Simulation summary

## low-density non-crystalline InGaZnO₄ (mass density 4.75 g/cm³), O atom (bonded to 3 Ga; 1.71 Å from the defect) at interstitial H (charge +1; as a hydroxyl; nearest metals Ga at 2.3 Å, Ga at 2.6 Å, In at 2.7 Å, Ga at 2.9 Å and Ga at 3.1 Å)
r2SCAN results
remark: such values missed their lab check; a learned potential made the glass; includes a lasting rearrangement of the glass
quadrupole coupling C_Q of ¹⁷O: 4.48 MHz
field-gradient asymmetry η: 0.74